{"formula": "amorphous SiO₂ with 4.1 OH/nm²", "case": "reaction RuCpEt(CO)2 → Ru(C5H5)Et(CO)* + CO (RuCpEt(CO)2 = dicarbonyl(cyclopentadienyl)(ethyl)ruthenium) at a full inhibitor layer of bis(dimethylamino)dimethylsilane (bound by SiMe2(NMe2)2 + H* → SiC4H12N* + C2H7N; 2.1 per nm²), less one molecule per cell,, surface cell area 1.45 nm²", "xc": "optB88-vdW//r²SCAN+rVV10", "remark": "not checked against measurements; from a constrained structure, not a true saddle; one patch of a glass that a learned potential made; the reference layer relaxed to a lower form; the slab has a lower form", "transition-state energy (relative to the separated reactants) [eV]": 1.57, "activation barrier (from the adsorbed state) [eV]": 2.59, "shift of the transition-state energy by the inhibitor (inhibited less uninhibited surface, each at its best site) [eV]": 0.55}
{"formula": "clean (100)-oriented TiN surface", "case": "reaction Mo(CO)6 → Mo(CO)5* + CO* at a full inhibitor layer of methanesulfonic acid (bound by MeSO3H → CH3SO3* + ½ H2; 5.6 per nm²), surface cell area 1.78 nm²", "xc": "r²SCAN+rVV10", "remark": "not checked against measurements; from a constrained structure, not a true saddle; its electronic state is in doubt", "transition-state energy (relative to the separated reactants) [eV]": 6.51, "activation barrier (from the adsorbed state) [eV]": 6.87, "shift of the transition-state energy by the inhibitor (inhibited less uninhibited surface, each at its best site) [eV]": 7.59}
{"formula": "bare Ru(0001)", "case": "reaction Ru(tmm)(CO)3 → C7H5O3Ru* + H* (by C-H scission; Ru(tmm)(CO)3 = tricarbonyl(trimethylenemethane)ruthenium) at a full inhibitor layer of octylphosphonic acid (bound by OctPO3H2 → PC8H18O3* + ½ H2; 5.7 per nm²), less one molecule per cell,, 1.57 nm² cell", "xc": "rev-vdW-DF2//r²SCAN+rVV10", "remark": "not checked against measurements; from a constrained structure, not a true saddle; the reference layer relaxed to a lower form", "transition-state energy (relative to the separated reactants) [eV]": 3.23, "activation barrier (from the adsorbed state) [eV]": 3.78, "shift of the transition-state energy by the inhibitor (inhibited less uninhibited surface, each at its best site) [eV]": 6.26}
{"formula": "Cu(111) (clean surface)", "case": "reaction AlEt3 → AlEt2* + Et* (AlEt3 = triethylaluminium) at a full inhibitor layer of butanethiol (bound by BuSH → C4H9S* + ½ H2; 6.1 per nm²), surface cell area 1.48 nm²", "xc": "r²SCAN+rVV10", "remark": "not checked against measurements; a higher saddle may lie on the way; a surface atom is drawn up, over an unknown barrier; an inhibitor lifts off the surface, over an unknown barrier; includes a rearrangement of the surface; the inhibitors move aside, over an unknown barrier; the top may be a constrained point on the way into the layer", "transition-state energy (relative to the separated reactants) [eV]": 2.35, "shift of the transition-state energy by the inhibitor (inhibited less uninhibited surface, each at its best site) [eV]": 3.65}